Relaxed structures from a DFT study of a recoiling Ga atom in GaP (F-43m); bonded to 4 P, 144-atom cell at 0 K, 38° from pointing at a bonded neighbour, on a line that passes 0.2 Å from the Ga atom 3.9 Å ahead

They can include metastable forms, forms that only their symmetry keeps from distorting, and reference structures, such as a clean host or a free molecule. Many lattices were held, and may come from another functional. Learned potentials proposed many of the starting structures, and made any amorphous part.

A supercell after a recoil (72 Ga and 72 P atoms), relaxed in r2SCAN:
144
Lattice="10.9336 -8.2002 -8.2002 10.9336 -8.2002 8.2002 -10.9336 -8.2002 8.2002" pbc="T T T"
P 9.605 -9.49 -6.796
Ga 8.159 -8.071 -5.352
Ga 10.948 -10.912 -5.194
P 15.099 -12.216 -4.084
P 6.886 -9.55 -4.081
P 12.399 -9.462 -4.06
Ga 10.927 -13.518 -2.775
Ga 8.341 -10.94 -2.778
Ga 16.466 -13.596 -2.714
Ga 13.735 -10.859 -2.689
Ga 5.54 -8.149 -2.735
P 4.174 -14.958 -1.351
P 9.628 -14.958 -1.388
P 15.085 -14.956 -1.365
P 6.904 -12.243 -1.387
P 12.357 -12.234 -1.363
P 4.175 -9.511 -1.367
P 9.624 -9.508 -1.364
P 6.904 -6.775 -1.363
P 4.197 -4.053 -1.381
Ga 5.557 -16.33 -0.009
Ga 10.983 -16.311 -0.019
Ga 16.431 -16.329 0.009
Ga 0.035 -16.205 0.046
Ga 2.81 -13.582 -0.003
Ga 8.27 -13.598 -0.025
Ga 13.724 -13.585 0.003
Ga 0.071 -10.853 0
Ga 5.552 -10.886 -0.021
Ga 11.006 -10.855 -0.004
Ga 2.802 -8.169 0.005
Ga 8.277 -8.139 0.002
Ga 5.555 -5.408 0.012
Ga 2.927 -2.697 0.042
Ga 0.012 -5.666 0.059
Ga -0.017 -2.741 0.08
P 4.196 -17.673 1.396
P 9.638 -17.694 1.365
P 15.098 -17.705 1.38
P 6.909 -14.958 1.368
P 12.364 -14.966 1.364
P 17.824 -14.96 1.361
P 1.453 -14.93 1.399
P -1.302 -12.214 1.375
P 4.175 -12.226 1.369
P 9.633 -12.229 1.36
P 15.108 -12.228 1.367
P 1.425 -9.496 1.379
P 6.895 -9.5 1.361
P 12.375 -9.492 1.365
P 4.167 -6.775 1.362
P 1.439 -4.055 1.4
P -1.453 -6.639 1.531
Ga 11.003 -19.062 2.73
Ga 8.26 -16.341 2.728
Ga 13.73 -16.335 2.729
Ga 0.057 -13.568 2.749
Ga 5.533 -13.602 2.729
Ga 10.989 -13.605 2.714
Ga 16.464 -13.585 2.746
Ga 2.792 -10.864 2.729
Ga 8.26 -10.873 2.714
Ga 13.743 -10.855 2.724
Ga -2.664 -10.83 2.746
Ga -0.004 -8.083 2.662
Ga 5.536 -8.143 2.741
Ga 5.554 -19.067 2.75
Ga 2.815 -16.314 2.755
Ga 2.855 -5.504 2.847
P -3.917 -6.647 3.991
P -1.452 -4.184 3.981
P 9.633 -20.425 4.102
P 15.126 -20.439 4.104
P 6.902 -17.693 4.118
P 12.373 -17.707 4.099
P -1.29 -14.96 4.117
P 4.177 -14.953 4.118
P 9.642 -14.977 4.102
P 15.108 -14.974 4.098
P 12.387 -12.257 4.077
P -4.025 -12.225 4.103
P 1.432 -12.221 4.113
P 6.891 -12.217 4.104
P -1.304 -9.466 4.104
P 4.153 -9.493 4.1
P 9.612 -9.477 4.078
P 1.379 -6.776 4.12
P 6.894 -6.756 4.101
Ga 10.969 -10.899 5.347
Ga 8.159 -13.706 5.413
Ga -2.73 -8.058 5.404
Ga -5.329 -5.465 5.397
Ga 11.009 -21.775 5.469
Ga 8.275 -19.059 5.481
Ga 13.754 -19.081 5.451
Ga 10.999 -16.367 5.471
Ga 0.065 -16.328 5.51
Ga 5.54 -16.323 5.495
Ga -2.671 -13.586 5.484
Ga 2.8 -13.584 5.482
Ga 13.747 -13.612 5.464
Ga 5.497 -10.864 5.474
Ga -5.376 -10.847 5.474
Ga 0.051 -10.837 5.456
Ga 2.777 -8.125 5.468
Ga 8.257 -8.12 5.466
P 9.613 -23.135 6.822
P 6.894 -20.418 6.843
P 12.373 -20.423 6.837
P 12.398 -14.998 6.81
P 9.603 -12.264 6.83
P -1.294 -12.223 6.837
P -4.013 -9.487 6.831
P 1.425 -9.495 6.841
P 6.868 -9.467 6.811
P 4.174 -17.689 6.856
P 9.623 -17.693 6.851
P 1.44 -14.954 6.851
P 6.887 -14.975 6.895
P 4.167 -12.235 6.852
P 12.329 -9.536 6.882
Ga 8.261 -21.77 8.217
Ga 5.552 -19.036 8.229
Ga 2.823 -16.304 8.224
Ga 0.073 -13.585 8.208
Ga -2.666 -10.855 8.197
Ga 2.799 -10.858 8.202
Ga 8.342 -16.28 8.284
Ga 5.58 -13.517 8.282
Ga 7.997 -10.925 8.258
P 6.904 -17.67 9.587
P -1.3 -14.959 9.568
P 4.193 -14.96 9.585
P -4.026 -12.229 9.573
P 1.439 -12.231 9.577
P 7.021 -12.386 9.734
Ga 0.076 -16.326 10.918
Ga -2.661 -13.596 10.94
Ga 2.832 -13.591 10.936
Ga 5.577 -10.933 10.861
Ga 5.606 -16.254 11.009
P 4.174 -17.707 12.3
P 1.424 -14.961 12.305
Ga 2.879 -16.266 13.607
